We ran r2SCAN ΔSCF on r2SCAN+rVV10 geometries on a surface Zn atom (bonded to 3 O, and to O of the adsorbate; 1.3 Å below the adsorbate-free surface's top heavy atom) beside intact adsorbed H2O on hydroxylated wurtzite ZnO(0001), with 5.6 bridging OH per nm² (coverage 0.92 per nm²) (remark: the slab has an unscreened polarization field; a bond of the surface opens) and found that its final-state (screening) part of the Zn 2p3/2 shift (relative to the substrate's own line) is 0.26 eV.